Simulation summary

* monoclinic Pd-Cu-Ga compound Pd3Cu2Ga4 (No. 12): r²SCAN distance between nearest copper atoms 2.50 Å, NN Cu–Ga separation 2.56 Å, NN Pd–Ga separation 2.58 Å
* tetragonal silver palladium bromide Ag5PdBr8 (No. 82): r²SCAN+rVV10 NN Pd–Br separation 2.48 Å, NN Ag–Br separation 2.70 Å
* cubic barium chromium tantalum oxide Ba2CrTaO6 (No. 225): r²SCAN+U NN Ta–O separation 2.00 Å, NN Cr–O separation 2.03 Å, NN Ba–O separation 2.85 Å
* triclinic lithium molybdenum oxide Li12Mo5O17 (No. 2): r²SCAN+U NN Mo–O separation 1.80 Å, NN Li–O separation 1.92 Å